First-principles data

r²SCAN predicts that c-Ge (Fd-3m) at a substitutional Te doping level of 8.1×10²⁰ cm⁻³ (atomic fraction 1.85%) (periodic array of neutral dopants, at the undoped r2SCAN lattice, no spin-orbit coupling, conduction band edge taken at L) (remark: not checked against measurements; the band edge that is followed isn't the host's outermost in this method) has a calculated band gap of the pristine host of 0.448 eV.
TASK on r2SCAN geometries gives Si3Ge (space group P-4m2) in which C replaces 2.08% of the Ge atoms (2.5×10²⁰ cm⁻³) (ordered alloy, periodic array of neutral dopants, at the undoped r2SCAN lattice, no spin-orbit coupling) (remark: not checked against measurements) a calculated band gap of the pristine host of 0.756 eV and a calculated Eg between filled and empty bands (doped supercell, sampled k-points) of 0.763 eV.
HSE06 on r2SCAN geometries gives Si3Ge (P-4m2) with N on 4.17% of the Si sites (1.5×10²¹ cm⁻³) (ordered alloy, periodic array of neutral dopants, site beside 4 Si, at the undoped r2SCAN lattice, site symmetry m, no spin-orbit coupling) (remark: not checked against measurements) a calculated band gap of the pristine host of 0.905 eV.
r2SCAN on r2SCAN+rVV10 geometries gives 2H-MoS2 (P63/mmc) doped on the Mo site to Ta/(Ta + Mo) = 12.5% (2.3×10²¹ cm⁻³) (bulk layered crystal, periodic array of neutral dopants, at the undoped r2SCAN+rVV10 lattice, no spin-orbit coupling) (remark: not checked against measurements) a calculated band gap of the pristine host of 1.030 eV.
HSE06 on r2SCAN geometries predicts that 1.5×10²¹ cm⁻³ Ga-doped Si3Ge (P-4m2 host, Si-site dopant fraction 4.17%) (ordered alloy, periodic array of neutral dopants, site beside 2 Si and 2 Ge, at the undoped r2SCAN lattice, site symmetry mm2, no spin-orbit coupling) (remark: not checked against measurements) has a calculated band gap of the pristine host of 0.905 eV.
HSE06 on r2SCAN geometries predicts that SnO2 (P42/mnm) with Ta on 6.25% of the Sn sites (1.7×10²¹ cm⁻³) (periodic array of neutral dopants, at the undoped r2SCAN lattice, no spin-orbit coupling) (remark: not checked against measurements) has a calculated band gap of the pristine host of 2.827 eV.
LAK on r2SCAN geometries predicts that crystalline GaAs (F-43m) containing 6.25 Ge_Ga impurities per hundred Ga sites (1.4×10²¹ cm⁻³) (periodic array of neutral dopants, at the undoped r2SCAN lattice, no spin-orbit coupling) (remark: not checked against measurements) has a calculated band gap of the pristine host of 1.404 eV.
HSE06 on r2SCAN+rVV10 geometries gives 2H-MoSe2 (P63/mmc) doped on the Se site to P/(P + Se) = 6.25% (2.0×10²¹ cm⁻³) (bulk layered crystal, periodic array of neutral dopants, at the undoped r2SCAN+rVV10 lattice, no spin-orbit coupling) (remark: not checked against measurements) a calculated band gap of the pristine host of 1.388 eV.
TASK on r2SCAN geometries predicts that hexagonal ZnO (P63mc) with Br substituting for 6.25% of the O atoms (2.6×10²¹ cm⁻³) (periodic array of neutral dopants, at the undoped r2SCAN lattice, no spin-orbit coupling) (remark: not checked against measurements) has a calculated band gap of the pristine host of 2.068 eV.
HSE06 on r2SCAN geometries gives W-doped InGaZnO4 (R3m, 11.1% of Zn sites substituted, 1.4×10²¹ cm⁻³) (crystal with Ga and Zn in separate layers, periodic array of neutral dopants, at the undoped r2SCAN lattice, site symmetry m, no spin-orbit coupling) (remark: not checked against measurements) a calculated band gap of the pristine host of 2.995 eV.
LAK on r2SCAN geometries gives O-doped GaAs (F-43m, 6.9×10²⁰ cm⁻³, 3.12% of As sites substituted) (periodic array of neutral dopants, at the undoped r2SCAN lattice, no spin-orbit coupling) (remark: not checked against measurements) a calculated band gap of the pristine host of 1.414 eV.
r²SCAN gives Ta-doped β-Ga2O3 (C2/m, 4.17% of Ga sites substituted, 1.6×10²¹ cm⁻³) (periodic array of neutral dopants, site beside 6 O, at the undoped r2SCAN lattice, no spin-orbit coupling) (remark: not checked against measurements) a calculated band gap of the pristine host of 2.964 eV.
LAK on r2SCAN geometries gives Al-doped SiGe (F-43m, 8.7×10²⁰ cm⁻³, 3.7% of Si sites substituted) (ordered alloy, periodic array of neutral dopants, at the undoped r2SCAN lattice, no spin-orbit coupling) (remark: not checked against measurements) a calculated band gap of the pristine host of 1.111 eV.
HSE06 on r2SCAN geometries gives InP (F-43m) with C on 6.25% of the In sites (1.2×10²¹ cm⁻³) (periodic array of neutral dopants, at the undoped r2SCAN+rVV10 lattice, site symmetry 3m, no spin-orbit coupling) (remark: not checked against measurements) a calculated band gap of the pristine host of 1.393 eV.
HSE06 on r2SCAN geometries gives crystalline GaAs (F-43m) containing 6.25 O_As impurities per hundred As sites (1.4×10²¹ cm⁻³) (periodic array of neutral dopants, at the undoped r2SCAN lattice, no spin-orbit coupling) (remark: not checked against measurements) a calculated band gap of the pristine host of 1.300 eV.
TASK on r2SCAN geometries gives Sb-substituted SnO2 (P42/mnm, 3.12% of the Sn sublattice, dopant concentration 8.6×10²⁰ cm⁻³) (periodic array of neutral dopants, at the undoped r2SCAN lattice, no spin-orbit coupling) (remark: not checked against measurements) a calculated band gap of the pristine host of 2.652 eV.
LAK on r2SCAN geometries gives SiGe (F-43m) with Sn on 6.25% of the Ge sites (1.5×10²¹ cm⁻³) (ordered alloy, periodic array of neutral dopants, at the undoped r2SCAN lattice, no spin-orbit coupling) (remark: not checked against measurements) a calculated band gap of the pristine host of 1.112 eV and a calculated Eg between filled and empty bands (doped supercell, sampled k-points) of 1.068 eV.
r²SCAN predicts that 4H-SiC (P63mc) with Ga on 2.08% of the C sites (1.0×10²¹ cm⁻³) (periodic array of neutral dopants, site beside 4 Si (hexagonal), at the undoped r2SCAN lattice, site symmetry 3m, no spin-orbit coupling) (remark: not checked against measurements) has a calculated band gap of the pristine host of 2.605 eV.
r²SCAN predicts that Zr-doped β-Ga2O3 (C2/m, 8.33% of Ga sites substituted, 3.2×10²¹ cm⁻³) (periodic array of neutral dopants, site beside 6 O, at the undoped r2SCAN lattice, no spin-orbit coupling) (remark: not checked against measurements) has a calculated band gap of the pristine host of 2.965 eV.
LAK on r2SCAN geometries gives Ge-doped β-Ga2O3 (C2/m, 2.5% of Ga sites substituted, 9.5×10²⁰ cm⁻³) (periodic array of neutral dopants, site beside 4 O, at the undoped r2SCAN lattice, site symmetry m, no spin-orbit coupling) (remark: not checked against measurements) a calculated band gap of the pristine host of 3.245 eV.
HSE06 on r2SCAN geometries gives phosphorus-doped 4H-SiC (P6_3mc) containing 1.3×10²¹ cm⁻³ of substitutional P_C (2.78% of that sublattice) (periodic array of neutral dopants, site beside 4 Si (hexagonal), at the undoped r2SCAN lattice, site symmetry 3m, no spin-orbit coupling) (remark: not checked against measurements) a calculated band gap of the pristine host of 3.137 eV.
r²SCAN predicts that β-Ga2O3 (C2/m) with S on 2.78% of the O sites (1.6×10²¹ cm⁻³) (periodic array of neutral dopants, site beside 3 Ga (1 of them tetrahedral), at the undoped r2SCAN lattice, no spin-orbit coupling) (remark: not checked against measurements) has a calculated band gap of the pristine host of 2.964 eV and a calculated Eg between filled and empty bands (doped supercell, sampled k-points) of 2.636 eV.
LAK on r2SCAN geometries predicts that diamond-cubic Si (Fd-3m) with 3.12% of its atoms replaced by Sn (1.5×10²¹ cm⁻³) (periodic array of neutral dopants, at the undoped r2SCAN lattice, no spin-orbit coupling) (remark: not checked against measurements) has a calculated band gap of the pristine host of 1.137 eV and a calculated Eg between filled and empty bands (doped supercell, sampled k-points) of 1.061 eV.
HSE06 on r2SCAN geometries gives 1.5×10²¹ cm⁻³ Al-doped Si3Ge (P-4m2 host, Si-site dopant fraction 4.17%) (ordered alloy, periodic array of neutral dopants, site beside 2 Si and 2 Ge, at the undoped r2SCAN lattice, site symmetry mm2, no spin-orbit coupling) (remark: not checked against measurements) a calculated band gap of the pristine host of 0.905 eV.
r²SCAN gives S-doped InP (F-43m, 6.1×10²⁰ cm⁻³, 3.12% of P sites substituted) (periodic array of neutral dopants, at the undoped r2SCAN+rVV10 lattice, no spin-orbit coupling) (remark: not checked against measurements) a calculated band gap of the pristine host of 1.076 eV.
LAK on r2SCAN geometries gives c-Ge (Fd-3m) at a substitutional B doping level of 8.1×10²⁰ cm⁻³ (atomic fraction 1.85%) (periodic array of neutral dopants, at the undoped r2SCAN lattice, no spin-orbit coupling, conduction band edge taken at L) (remark: not checked against measurements) a calculated band gap of the pristine host of 0.754 eV.
LAK on r2SCAN geometries predicts that ZnO (P63mc) with Hf on 2.78% of the Zn sites (1.2×10²¹ cm⁻³) (periodic array of neutral dopants, at the undoped r2SCAN lattice, no spin-orbit coupling) (remark: not checked against measurements) has a calculated band gap of the pristine host of 1.465 eV.
LAK on r2SCAN geometries predicts that indium-doped 4H-SiC (P6_3mc) containing 3.0×10²¹ cm⁻³ of substitutional In_C (6.25% of that sublattice) (periodic array of neutral dopants, site beside 4 Si (hexagonal), at the undoped r2SCAN lattice, site symmetry 3m, no spin-orbit coupling) (remark: not checked against measurements) has a calculated band gap of the pristine host of 3.008 eV.
HSE06 on r2SCAN geometries gives aluminum-doped 4H-SiC (P6_3mc) containing 1.3×10²¹ cm⁻³ of substitutional Al_Si (2.78% of that sublattice) (periodic array of neutral dopants, site beside 4 C (hexagonal), at the undoped r2SCAN lattice, site symmetry 3m, no spin-orbit coupling) (remark: not checked against measurements) a calculated band gap of the pristine host of 3.137 eV.
HSE06 on r2SCAN geometries predicts that GaN (P63mc) with Ge on 2.78% of the N sites (1.2×10²¹ cm⁻³) (periodic array of neutral dopants, at the undoped r2SCAN lattice, no spin-orbit coupling) (remark: not checked against measurements) has a calculated band gap of the pristine host of 3.199 eV and a calculated bandgap shift upon doping, measured between the host-like band edges of 0.218 eV.
HSE06 on r2SCAN geometries predicts that bulk SnO2 (P42/mnm) in which Nb substitutes for 4.17 mol% of the Sn (dopant density 1.1×10²¹ cm⁻³) (periodic array of neutral dopants, at the undoped r2SCAN lattice, no spin-orbit coupling) (remark: not checked against measurements) has a calculated band gap of the pristine host of 2.828 eV and a calculated Eg between filled and empty bands (doped supercell, sampled k-points) of 0.037 eV.
TASK on r2SCAN geometries predicts that bulk SnO2 (P42/mnm) in which As substitutes for 6.25 mol% of the Sn (dopant density 1.7×10²¹ cm⁻³) (periodic array of neutral dopants, at the undoped r2SCAN lattice, no spin-orbit coupling) (remark: not checked against measurements) has a calculated band gap of the pristine host of 2.658 eV.